First-principles data

Q: What does r2SCAN+rVV10//rev-vdW-DF2 give for the Langmuir–Hinshelwood step SiH4* + Cl* → SiH3* + HCl* on the (111) surface of Ir precovered with 7.8 Cl per nm² (A = 1.03 nm²) (remark: not checked against measurements; a pose with a barely broken bond is lower; an adsorbed state may be short-lived; only a state on top of the layer, and a chemisorbed one may have been missed; it may split as it lands; a bond is so stretched that an adsorbate may be little more than its pieces; the layer rearranges into a higher form than its reference, and a lower one may exist; the search may have missed a lower arrangement of the layer)?
A: The ΔEr (each adsorbed species calculated separately) is -1.62 eV.